HSE06@PBE predicts that GeSi$_{2}$N$_{4}$ (Pm, monoclinic) (under uniaxial strain of -0.8% in the [001] direction) has a computed smallest direct gap of 5.419 eV.
LAK predicts that indium mononitride ((0001) plane strained biaxially by -2.25%) has a computed smallest direct gap of 0.246 eV. In the lab, unstrained InN (P63mc) shows a band gap of 0.7 eV (approximate).
DFT (PBEsol) predicts that ZrMoO$_{5}$ (I4mm, tetragonal) (at p = 4 GPa) has a computed smallest direct gap of 0.865 eV.
r2SCAN+D3(BJ) predicts that AlB$_{7}$N$_{8}$ (Pmm2, orthorhombic) has a computed smallest direct gap of 3.241 eV.
HSE06@PBE gives HfSi$_{2}$O$_{6}$ (C2, monoclinic) a computed smallest direct gap of 6.986 eV.
HSE06@PBE gives ordered Cd$_{0.5}$Zn$_{0.5}$Te (P$\bar{4}$m2, tetragonal) (under uniaxial strain of +0.8% in the [001] direction) a computed smallest direct gap of 1.432 eV.
HSE06@PBE predicts that Pb$_{2}$LaNbO$_{6}$ (Pmm2, orthorhombic) has a computed smallest direct gap of 3.133 eV.
DFT (PBE) gives ordered AlP$_{0.5}$As$_{0.5}$ (P3m1, trigonal) a computed smallest direct gap of 2.205 eV.
HSE03 gives Ge$_{3}$CO$_{8}$ (C2, monoclinic) (with the lattice vectors of Si$_{3}$CO$_{8}$) a computed smallest direct gap of 5.136 eV.
HSE06@PBE predicts that ordered Ga$_{0.5}$Al$_{0.5}$N (Cm, monoclinic) ((001) plane strained biaxially by +2%) has a computed smallest direct gap of 3.789 eV.
rVV10 predicts that Y$_{2}$Ge$_{2}$Te$_{5}$ (P$\bar{3}$m1, trigonal) has a computed smallest direct gap of 0.907 eV.
HSE06@PBE predicts that potassium metaniobate (P4mm, tetragonal) has a computed smallest direct gap of 4.316 eV.
HSE06@PBE gives ordered Ge$_{0.5}$Si$_{2.5}$N$_{4}$ (Pm, monoclinic) ((001) in-plane biaxial strain of +1.5%, no out-of-plane cell relaxation) a computed smallest direct gap of 5.341 eV.
GW (G₀W₀@PBE) gives potassium scandium tetrafluoride (I$\bar{4}$m2, tetragonal) a computed smallest direct gap of 10.37 eV.
HSE06@PBE predicts that alpha-zirconium nitride iodide has a computed smallest direct gap of 2.423 eV.
PBEsol+D3 predicts that GaAl$_{2}$N$_{2}$P (P2$_{1}$, monoclinic) (under uniaxial strain of +1% in the [100] direction) has a computed smallest direct gap of 2.546 eV.
HSE06 hybrid DFT predicts that AlBN$_{2}$ (P$\bar{6}$m2, hexagonal) has a computed smallest direct gap of 3.325 eV.
r2SCAN+SOC gives cubic perovskite CsHgF$_{3}$ a computed smallest direct gap of 3.049 eV.
PBE+D3(BJ) gives Ge2SiN4 (Cc) (-0.75% biaxial strain in the (001) plane) a computed smallest direct gap of 2.868 eV.
DFT (PBEsol) predicts that Mg$_{2}$GeSiO$_{6}$ (Cc, monoclinic) has a computed smallest direct gap of 3.728 eV.
DFT (PBE) predicts that wurtzite zinc monosulfide (P6$_{3}$mc, hexagonal) has a computed smallest direct gap of 2.078 eV. Experimentally, it has a band gap of 3.91 eV (2H, 2 K, gap at Gamma).
PBE+D3(BJ) gives Cd$_{2}$Zn$_{2}$S$_{3}$Se (P3m1, trigonal) a computed smallest direct gap of 0.889 eV.
r2SCAN meta-GGA gives a 2D sheet of indium monoiodide a computed smallest direct gap of 2.599 eV.
PBE0 predicts that enargite-type copper(I) tetrathiophosphate has a computed smallest direct gap of 3.060 eV.